Calculated properties

Mn2GeI6 (space group P-31m); rVV10 (remark: not the ground state; doubtful); average electron effective mass 2.88 m_e
MgCdO2 (space group Pmmn); r²SCAN; average electron effective mass 0.26 m_e
La2PdO2 (lanthanum palladium oxide) (space group I4/mmm); vdW-DF2; average electron effective mass 0.65 m_e
ZrOTe (space group P4/nmm), 2D slab, 1-layer slab; r2SCAN+rVV10; average electron effective mass 1.26 m_e
RbAgH2Br4 (space group I222); HSE06; average electron effective mass 0.38 m_e
Zn4Cd6SeSTe8 (space group P1); r²SCAN; average electron effective mass 0.11 m_e
CsLiI2 (cesium lithium iodide) (space group Immm); r²SCAN; average electron effective mass 0.38 m_e
InAl3GaSb5 (indium aluminum gallium antimonide) (space group Cm); MGGAC (remark: doubtful); average electron effective mass 0.29 m_e
MgLa2HfO6 (magnesium lanthanum hafnium oxide) (space group R-3); BEEF-vdW; average electron effective mass 4.60 m_e
ZrSHBr (space group R3m); rVV10; average electron effective mass 0.87 m_e
Cu2ZnGa2Se3S2 (space group Cm); mTASK; average electron effective mass 0.18 m_e
SbBO3 (space group P-1), sheet, 1 layer; HSE06+D3(BJ); average electron effective mass 1.10 m_e